Computed values

Ta-O bond breaking by H3PO4(aq) in Ta2O5 modeled as a TaO(OH)2-OTaO(OH)2 cluster, 6 further explicit waters, etchant at 1 mol/L, a path on which the metal first binds the new group
functional: ωB97M-V/SMD//B3LYP-D4
remark: this method missed its lab check; includes the metal's uptake of water; the metal may hold too few waters; forms with a further bridge, which can be much lower, were left out
Gibbs free energy of the reactant complex relative to the separated reactants at 25 °C: -121.7 kJ/mol
ΔG‡(TS1) vs. separated reactants (Ta–O formation, 25 °C): -81.8 kJ/mol
relative free energy ΔG of IM1 at 25 °C (bond still intact, new ligand other than water at the metal centre, separated reactants taken as zero): -143.9 kJ/mol
ΔG(IM2) relative to isolated reactants (bond unbroken, new metal-bound group other than H₂O, T = 25 °C): -112.6 kJ/mol
free energy of intermediate 3 with respect to the isolated reactants at 25 °C (bond not yet cleaved, metal bearing a new group other than water): -85.5 kJ/mol
ΔG(TS4) vs. separated reactants (Ta–O cleavage, 25 °C): -77.2 kJ/mol

Ce substituting for Zr at the 180° domain wall on (010) in ferroelectric orthorhombic (Pca2_1) ZrO2, with the tetragonal pattern reversed and the polar layers in register, which is locally Pbca, charge 0, defect at (0, 0, 0) of the non-polar parent's cell, one defect per 54 Å² of wall
functional: HSE06 on r2SCAN+rVV10 geometries
remark: not checked against measurements
defect-to-DW binding energy (positive means attraction): 0.013 eV
absolute difference in defect energy between the two domains: 0.000 eV

gaseous iodine pentafluoride (IF5), F atom (bonded to I; F-I 1.83 Å), isolated molecule
functional: all-electron r2SCAN ΔSCF on r2SCAN+rVV10 geometries
ΔBE(F 1s) vs. F bonded to H in HF(g): -0.43 eV

the aqueous cleavage of the Si-O bond of SiF3-OSi(OH)3 (a cluster model of SiO2) by HF, 4 further explicit waters, etchant at 1 mol/L, associative path
functional: LC-ωPBE-D3(BJ)/SMD//B3LYP-D4
remark: this method missed its lab check
Gibbs free energy barrier at 25 °C (largest rise from the reactants or any preceding minimum): 28.0 kJ/mol
log10 of the pseudo-first-order Eyring rate constant per bond in s⁻¹ at 25 °C and 1 mol/L etchant: 7.9

reaction Ni(iPr-amd)2(g) + Al(CH3)3(g) → NiAl(s) + 2 CH3CH(CH3)NC(CH3)NC(CH3)CH3(g) + 3/2 C2H4(g) + 5/2 H2(g), iPr-amd: N,N'-diisopropylacetamidinate
functional: ωB97M(2) with measured sublimation enthalpies and rev-vdW-DF2's formation energy of the solid
remark: the same calculation in ωB97M-V missed its lab check
reaction enthalpy ΔH at T = 298 K: 1.15 eV

hydroxylated (0001) surface of hexagonal La2O3 with 10.0 OH groups per square nanometer, band of the bend of OH bonded to three La (mixed with the bend of OH bonded to Hf and two La; the 3rd highest in wavenumber of 4 such; 6 modes per cell) at the reacting site before the step O-H* + O-HfCl3* → (O)2HfCl2* + HCl (earlier: HfCl4 binds at O-H and loses Cl as HCl), 1.2 nm² cell
functional: r2SCAN+rVV10
remark: such values missed their lab check in r2SCAN+rVV10; one of several forms of this termination
ω_harm (intensity-weighted mean): 496 cm⁻¹
vibrational wavenumber in the harmonic approximation with hydrogen exchanged for deuterium: 364 cm⁻¹

gas-phase ion-pair formation e⁻ + Cu(acac)(PMe3) → Cu(acac)⁻ + PMe3⁺ + e⁻, acac: acetylacetonato
functional: PBE0-D3(BJ)//ωB97X-D3(BJ)
remark: not checked against measurements
thermodynamic threshold (T = 0 K): 9.04 eV

amorphous HfO2 with 6.7 OH per nm², O atom (bonded to S; accepting an H bond from O) of intact adsorbed SO2, coverage 0.84 per nm²
functional: HSE06 ΔSCF on r2SCAN+rVV10 geometries
remark: its lab check passed, but had no case like this; one small patch, and a learned potential made the glass
O 1s binding energy (referenced to the vacuum level of the adsorbate-free surface, calibrated to one measured line): 535.61 eV
XPS chemical shift of O 1s from the substrate component: 1.26 eV

Ni2Si (Pnma), interstitial Ir
functional: RPBE on r2SCAN geometries
remark: not checked against measurements; the whole cell distorts, so it may depend on the cell's size; it pushes an atom of Ni off its site
dissolution energy of Ir, referenced to bulk Ir: 2.64 eV

the aqueous cleavage of the Si-N bond of Si(NH2)3-NH2 (a cluster model of silicon nitride) by water, 1 further explicit water, in pure water, associative path
functional: LC-ωPBE-D3(BJ)/SMD//B3LYP-D4
remark: this method missed its lab check
Gibbs free energy of the reactant complex relative to the separated reactants at 25 °C: 12.3 kJ/mol
relative Gibbs free energy of TS1 (Si-O bond forming and 2 H transfers, 25 °C, separated reactants set to zero): 87.2 kJ/mol
ΔG of the adduct intermediate with respect to the separate reactants at 25 °C: 1.7 kJ/mol
free energy of the product complex with respect to the isolated reactants at 25 °C: -38.5 kJ/mol

Mo3Si (Pm-3n, No. 223), cobalt diffusing by the vacancy mechanism, on Mo's site, paired with a vacancy of Mo, rich limits set by the pure elements or spontaneous vacancies, ignoring other compounds
functional: optB86b-vdW on r2SCAN geometries
remark: the same calculation in r2SCAN missed its lab check; an upper bound; diffusion in real samples may be far faster
Q with thermal equilibrium vacancies (Mo-rich limit): 3.87 eV
Q with thermal equilibrium vacancies (Si-rich limit): 3.47 eV

α-cristobalite SiO2(101) with 4.9 single silanols per nm², band of the Si-O stretch of OH bonded to Ru and Si (one mode per cell) at the reacting site after the step O-Ru(C5H5)(CO)2* + H2O → O-Ru(OH)(CO)2* + CpH (earlier: RuCpEt(CO)2 binds at O-H and loses Et as C2H6), 1.6 nm² cell
functional: DFT-PBEsol
remark: such values missed their lab check in r2SCAN+rVV10; the product may have lower forms
harmonic vibrational frequency: 816 cm⁻¹

ZrO2:Sr (Pca2₁, 6.25% cation-site substitution, 3.12% of O sites vacant for charge balance), clamped to the polar phase's (111) plane at -2% biaxial strain, in its own lowest orientation, one quasi-random Zr30Sr2O62 cell
functional: r2SCAN+rVV10
volume per cation site: 33.82 Å^3
mean biaxial stress (tension positive): -6.7 GPa

a-InZnO (In:Zn = 2:1), 12 non-hydroxyl O atoms (those within 4 Å of the defect) at interstitial H (charge -1; as a hydroxyl; nearest metals In at 2.4 Å, In at 2.7 Å, In at 2.7 Å, In at 3.3 Å and In at 3.4 Å)
functional: DFT (r2SCAN)
remark: not checked against measurements; a learned potential made the glass; it may ionize in a larger cell; metals trap two of the electrons, and in HSE06 such forms are almost never as stable as charge +1; without the cell's charged background, about 0.2 eV higher per unit of positive charge
average initial-state O 1s BE shift vs. the same atoms in the defect-free cell: 0.03 eV

a Ge dangling bond (backed by three Ge) near the interface of SiO2 on Ge(001), 1.1 Å into the Ge from interface 2, total charge +1, reaction: Ge-H + H on an anion → bare Ge + H2
functional: DFT (r2SCAN)
remark: one path at one site in one model; the reactants have a lower arrangement; not checked against measurements
initial state (IS) energy with the noninteracting neutral dangling bond, H2 gas molecule and Ge valence-band-edge hole as the reference: 0.13 eV

4H-SiC, (V(C) + H(i)) complex, on the quasi-cubic site of C, net spin 1 μB at charge +2 and 0 μB at charge +1, in a metastable form at charge +2
functional: HISS
remark: one charge is never the lowest (negative U); such values missed their lab check
E_rel (q = +2, from the q = +1 geometry): 0.99 eV
E_rel (q = +1, from the q = +2 geometry): 0.80 eV